Formula, Symmetry, Functional, Remark, Result, measured
monoclinic Cd2P3Cl, "C2/c, no. 15", DFT-r2SCAN, -, "single-axis rms displacement u_rms (Cd, 0 K) 0.047 Å; single-axis rms displacement u_rms (P, 0 K) 0.049 Å; single-axis rms displacement u_rms (Cl, 0 K) 0.068 Å", -
SrMg2Au, Cmcm, PBEsol + spin-orbit coupling, -, plasma frequency along the a axis 4.4 eV; Drude plasma frequency along b 3.1 eV; plasma energy along the c axis 3.4 eV, -
tetragonal AgCuIn2Se4, "I-42m, no. 121", r²SCAN + spin-orbit coupling, "The undoped crystal's own electrons and holes change the coefficient by 10 μV/K or more up to 10¹⁹ per cm³ at 300 K, up to 10²⁰ at 600 K and up to 10²⁰ at 900 K, and the second set's often at heavier doping and lower temperature too. Those values, of which some even have their sign reversed, hang on the gap, and on giving electrons and holes the same relaxation time. r2SCAN usually makes a gap too narrow. HSE06 gives these bands a gap of 0.59 eV", intrinsic carrier concentration at 300 K 9.5e+17 cm^-3; intrinsic carrier concentration at 600 K 4.8e+18 cm^-3; intrinsic carrier concentration at 900 K 1.3e+19 cm^-3, -
monoclinic Cu2SiS3, -, DFT-r2SCAN, -, ΔE_hull 22 meV per atom; cohesive energy per atom 4.09 eV atom⁻¹; density 3.99 g/cm³, density 3.63 g/cm³ (low-temperature)